Simulation summary

Q: What does ωB97M-V//ωB97X-D3(BJ) give for gaseous NbF4(NHtBu) (name: (tert-butylamido)tetrafluoroniobium)?
A: The niobium 4d content of the orbital containing the added electron in the relaxed negative ion is 74 %, the fluorine 2p content of the orbital containing the added electron in the relaxed negative ion is 14 %, the share of the attached electron's orbital in the relaxed anion not accounted for by the isolated atoms' occupied shells is 8 % and the r_rms of the extra electron's orbital in the relaxed anion is 1.4 Å.

Task: estimate the ωB97M-V//ωB97X-D3(BJ) result for gaseous NbCl5(NMe3) (name: pentachloro(trimethylamine)niobium).
Answer: niobium 4d content of the orbital containing the added electron in the relaxed negative ion 70 %, chlorine 3p content of the orbital containing the added electron in the relaxed negative ion 25 %, share of the attached electron's orbital in the relaxed anion not accounted for by the isolated atoms' occupied shells 6 % and r_rms of the extra electron's orbital in the relaxed anion 1.6 Å